Calculated properties

[r2SCAN+rVV10] C2H2 adsorbed on amorphous HfO2 with 6.7 OH per nm², coverage 0.84 per nm², intact (remark: not checked against measurements; one small patch, and a learned potential made the glass): adsorption energy, defined as E(adsorbate/surface) − E(surface) − E(free adsorbate) = -0.58 eV
[ωB97M-V//r2SCAN+rVV10] CHF₃ adsorbed at the hydroxylated (001) surface of anatase TiO₂, with a terminal OH density of 4.7 nm⁻², molecular adsorption, coverage 0.78 nm⁻² (remark: not checked against measurements; the real surface's reconstruction is left out): adsorption energy, defined as E(adsorbate/surface) − E(surface) − E(free adsorbate) = -0.37 eV
[CCSD(T)-corrected RPA+rSE//r2SCAN+rVV10] H₂O on α-quartz SiO₂(0001) with 9.7 F per nm², molecular adsorption, coverage 0.70 nm⁻² (remark: not checked against measurements): adsorption energy, defined as E(adsorbate/surface) − E(surface) − E(free adsorbate) = -0.29 eV
[rev-vdW-DF2] Hf(OtBu)4 adsorbed on Ru(0001), with a full layer of H in fcc hollows, molecular adsorption, coverage 0.63 nm⁻² (remark: not checked against measurements): adsorption energy, defined as E(adsorbate/surface) − E(surface) − E(free adsorbate) = -0.85 eV
[rev-vdW-DF2] C2H4 adsorbed on Rh(111) precovered with 4.0 CH per nm², 1.01 nm² cell (remark: this method missed its lab check on clean surfaces): energy of adsorption (negative = exothermic) = -1.07 eV, E_ads − E_ads(clean surface), positive if weaker = 0.19 eV
[RPBE-D3//r2SCAN+rVV10] SiMe2(NMe2)2 adsorbed on fluorinated α-Al2O3(0001), with 15.3 bridging F per nm², molecular adsorption, coverage 0.73 nm⁻² (remark: not checked against measurements): adsorption energy, defined as E(adsorbate/surface) − E(surface) − E(free adsorbate) = -0.48 eV
[HSE06-D3//r2SCAN+rVV10] H2S adsorbed on bare Si(100), with buckled dimers (p(2×2)), coverage 0.85 per nm², intact (remark: the same calculation in r2SCAN+rVV10 missed its lab check; at best metastable, as a reacted form is lower in r2SCAN+rVV10): adsorption energy, defined as E(adsorbate/surface) − E(surface) − E(free adsorbate) = -1.08 eV
[r2SCAN+rVV10//rev-vdW-DF2] SiH3N(CH3)2 adsorbed on Mo(111) (remark: the same calculation in rev-vdW-DF2 missed its lab check; some starts fell apart, so it may be short-lived): energy of adsorption (negative = exothermic) = -2.56 eV, formation energy ΔEf with respect to gaseous CH₄, NH₃, SiH₄ and H₂ = -0.71 eV
[ωB97M-V//r2SCAN+rVV10] O₃ adsorbate on a hydroxylated monoclinic ZrO₂(1̄11) surface with a bridging OH coverage of 4.5 per nm², molecular adsorption, coverage 0.75 nm⁻² (remark: not checked against measurements): adsorption energy, defined as E(adsorbate/surface) − E(surface) − E(free adsorbate) = -0.62 eV
[optB88-vdW//rev-vdW-DF2] atomic Cl adsorbed on Ir(111) precovered with 7.8 Cl per nm², 1.03 nm² cell (remark: the same calculation in rev-vdW-DF2 missed its lab check on clean surfaces; the search may have missed a lower arrangement of the layer): energy of adsorption (negative = exothermic) = -2.32 eV, E_ads − E_ads(clean surface), positive if weaker = 0.80 eV
[rev-vdW-DF2//r2SCAN+rVV10] AlMeCl2 adsorbed on β-Si3N4(0001) with 6.0 NH2 and 6.0 NH per nm², molecular adsorption, coverage 0.67 nm⁻² (remark: not checked against measurements; counts from the monomer, though the vapour can be largely dimers): adsorption energy, defined as E(adsorbate/surface) − E(surface) − E(free adsorbate) = -1.87 eV
[optB88-vdW//rev-vdW-DF2] Ru(dmbd)(CO)3 adsorbed on Al-terminated RuAl(100) precovered with 4.3 C2H5 per nm², 1.61 nm² cell, dmbd: 2,3-dimethylbutadiene (remark: the same calculation in rev-vdW-DF2 missed its lab check on clean surfaces): energy of adsorption (negative = exothermic) = -0.81 eV
[rev-vdW-DF2] SiH₄* on Si-terminated C54-TiSi₂(111) precovered with 8.8 Si*/nm², A = 1.36 nm² (remark: this method missed its lab check on clean surfaces): energy of adsorption (negative = exothermic) = -0.22 eV
[RPBE] H₂S/Ni(111), clean surface, molecular adsorption, coverage 1.20 nm⁻² (remark: the same calculation in r2SCAN+rVV10 missed its lab check; at best metastable, as a reacted form is lower in r2SCAN+rVV10): adsorption energy, defined as E(adsorbate/surface) − E(surface) − E(free adsorbate) = -0.19 eV
[HSE06-D3//r2SCAN+rVV10] MeOH adsorbed on bare bixbyite Y2O3(111), molecular adsorption, coverage 0.52 nm⁻² (remark: at best metastable, as a reacted form is lower in r2SCAN+rVV10): adsorption energy, defined as E(adsorbate/surface) − E(surface) − E(free adsorbate) = -1.12 eV
[rev-vdW-DF2//r2SCAN+rVV10] atomic O adsorbed on Ge(100)-(2×1), with one OH and one H on each dimer, and every OH on the same side of the row, coverage 0.78 per nm² (remark: not checked against measurements; a bond of the surface opens): adsorption energy, defined as E(adsorbate/surface) − E(surface) − E(free adsorbate) = -5.66 eV, E_ads (vs. ½ O₂) = -2.58 eV
[optB88-vdW//rev-vdW-DF2] atomic I adsorbed on Mo/N-terminated β-Mo2N(001) (remark: the same calculation in rev-vdW-DF2 missed its lab check): energy of adsorption (negative = exothermic) = -3.78 eV, energy of formation from HI(g) and H₂(g) = -2.71 eV